DFT results

compound; symmetry; functional; result
tetragonal MgAg₄P₂; P4₂/mnm, No. 136; PET-OMAD-S (machine-learned potential); "elastic stiffness coefficient c44 20.77 GPa; ν_H 0.372; polycrystalline longitudinal sound velocity 4.122 km s⁻¹; shear sound speed (polycrystalline) 1.861 km s⁻¹; θ_D from elastic constants 239.2 K"
rhombohedral CoNiGe₂Si₂; R-3m, No. 166; PET-OMat-S (machine-learned potential); "elastic stiffness coefficient c44 40.09 GPa; ν_H 0.370; polycrystalline longitudinal sound velocity 5.558 km s⁻¹; shear sound speed (polycrystalline) 2.526 km s⁻¹; θ_D from elastic constants 350.8 K"
cubic CaLiScIn; F-43m, No. 216; SOGGA; "elastic stiffness coefficient c44 41.37 GPa; ν_H 0.229; polycrystalline longitudinal sound velocity 4.772 km s⁻¹; shear sound speed (polycrystalline) 2.828 km s⁻¹; θ_D from elastic constants 323.6 K"
hexagonal Ti₆CuSn₂; P-62m, No. 189; MACE-MPA-0 (machine-learned potential); "elastic stiffness coefficient c44 60.89 GPa; ν_H 0.349; polycrystalline longitudinal sound velocity 5.256 km s⁻¹; shear sound speed (polycrystalline) 2.528 km s⁻¹; θ_D from elastic constants 324.5 K"
BaLaAu2As2; P-3m1; PET-OMat-S (machine-learned potential); "elastic stiffness coefficient c44 28.78 GPa; ν_H 0.297; polycrystalline longitudinal sound velocity 3.419 km s⁻¹; shear sound speed (polycrystalline) 1.838 km s⁻¹; θ_D from elastic constants 205.5 K"
BaRuIrGe2; I-4m2; SevenNet-0 (machine-learned potential); "elastic stiffness coefficient c44 22.90 GPa; ν_H 0.320; polycrystalline longitudinal sound velocity 3.239 km s⁻¹; shear sound speed (polycrystalline) 1.665 km s⁻¹; θ_D from elastic constants 198.9 K"
tetragonal NbCo₂Ni; P4/mmm, No. 123; MACE-MPA-0 (machine-learned potential); "elastic stiffness coefficient c44 147.4 GPa; ν_H 0.288; polycrystalline longitudinal sound velocity 6.727 km s⁻¹; shear sound speed (polycrystalline) 3.673 km s⁻¹; θ_D from elastic constants 529.1 K"
tetragonal YAgSe₂; P-42₁m, No. 113; PET-MAD-S 1.6 (machine-learned potential); "elastic stiffness coefficient c44 27.85 GPa; ν_H 0.279; polycrystalline longitudinal sound velocity 3.950 km s⁻¹; shear sound speed (polycrystalline) 2.186 km s⁻¹; θ_D from elastic constants 249.5 K"
Zn2AgB; R3m; PET-OMat-S (machine-learned potential); "elastic stiffness coefficient c44 31.90 GPa; ν_H 0.406; polycrystalline longitudinal sound velocity 3.914 km s⁻¹; shear sound speed (polycrystalline) 1.559 km s⁻¹; θ_D from elastic constants 219.5 K"
rhombohedral InGa₃BSb₅; R3m, No. 160; MACE-MPA-0 (machine-learned potential); "elastic stiffness coefficient c44 18.53 GPa; ν_H 0.310; empirical-model Hv 3.223 GPa; polycrystalline longitudinal sound velocity 3.763 km s⁻¹; shear sound speed (polycrystalline) 1.975 km s⁻¹; θ_D from elastic constants 214.9 K"
CrSbF6; R-3; DFT-PBEsol; "elastic stiffness coefficient c44 34.48 GPa; ν_H -0.006; polycrystalline longitudinal sound velocity 3.112 km s⁻¹; shear sound speed (polycrystalline) 2.207 km s⁻¹; θ_D from elastic constants 288.0 K"
hexagonal Zr₆Ge₂Al; P-62m, No. 189; DFT-PBEsol; "elastic stiffness coefficient c44 68.54 GPa; ν_H 0.301; polycrystalline longitudinal sound velocity 5.386 km s⁻¹; shear sound speed (polycrystalline) 2.873 km s⁻¹; θ_D from elastic constants 351.8 K"
tetragonal YPd₅Sn; P4/mmm, No. 123; PET-OMAD-S (machine-learned potential); "elastic stiffness coefficient c44 63.44 GPa; ν_H 0.341; polycrystalline longitudinal sound velocity 4.463 km s⁻¹; shear sound speed (polycrystalline) 2.194 km s⁻¹; θ_D from elastic constants 282.1 K"
rhombohedral In₇As₃Sb₄; R3m, No. 160; DFT-PBEsol; "elastic stiffness coefficient c44 19.68 GPa; ν_H 0.300; empirical-model Hv 3.284 GPa; polycrystalline longitudinal sound velocity 3.670 km s⁻¹; shear sound speed (polycrystalline) 1.962 km s⁻¹; θ_D from elastic constants 205.9 K"
hexagonal Zr₃VC₂N₂; P-6m2, No. 187; PET-OMAD-S (machine-learned potential); "elastic stiffness coefficient c44 145.5 GPa; ν_H 0.254; polycrystalline longitudinal sound velocity 7.846 km s⁻¹; shear sound speed (polycrystalline) 4.508 km s⁻¹; θ_D from elastic constants 667.2 K"
cubic IrIn₂; Fm-3m, No. 225; DFT-PBEsol; "elastic stiffness coefficient c44 36.71 GPa; ν_H 0.368; polycrystalline longitudinal sound velocity 3.909 km s⁻¹; shear sound speed (polycrystalline) 1.789 km s⁻¹; θ_D from elastic constants 217.3 K"